Computed values

DFT (r2SCAN) predicts that BaCuPdF6 [C2] has a m_e* (DOS) of 13 mₑ, a CB effective density of states at room temperature of 1.2e+21 cm⁻³, a ΔE to next CB (same spin) of 2.50 eV, an exchange splitting between the conduction band minima of the two spin channels of 0.50 eV, a m_dh* of 25 mₑ and a hole effective density of states (Nv) at room temperature of 3.1e+21 cm⁻³.
r²SCAN+U shifted to the HSE06 gap predicts that CrMoF6 [R-3] has an optical absorption edge at 1 μm⁻¹ (direct transitions only) of 4.22 eV, a calculated absorption threshold measured from the band-gap energy of 1.02 eV, an optical absorption edge at 10 μm⁻¹ (direct transitions only) of 4.61 eV, an α_direct at λ = 589 nm of 0.00 per μm and a η_max of an ideal 0.5 μm thick solar cell (direct transitions only) of 0.0 %.